Formula	Symmetry	System	Method	Result
w-aluminum nitride	-	vanadium substitutional on aluminum, charge 0, spin 1, about C3v symmetry, nucleus: V with 4 N at 1.96 to 2.01 Å, part of the defect and with the most spin	DD-PBE0 on HSE06 geometries	Voronoi spin population of the atom 1.848 electrons
ditantalum nitride	No. 162	S at a vacancy trap on the N sublattice, energetically preferred N site, 6 Ta in the coordination shell of S	r²SCAN	S vibrational energy ħω (lowest of three modes, frozen host lattice) 56 meV; ħω_2 of S in the frozen host (ω1 ≤ ω2 ≤ ω3) 56 meV; highest S vibrational frequency ħω in the rigid-lattice approximation 57 meV